Simulation summary

W self-diffusion along the coincidence interface of W(110) with Al-terminated α-Al2O3(0001), periodic interface cell with 11:4 surface cells, 7.1° between the lattices, Al2O3 strain 3% × -3.4% by PBEsol (remark: the same calculation in r2SCAN missed its lab check; an idealized interface; metastable, as the host can rebuild around the defect; the cell's two interfaces act on each other across the thin layer) -> self-interstitial migration barrier along [-111] (W) 2.46 eV, self-interstitial migration barrier along [1-12] (W) 2.46 eV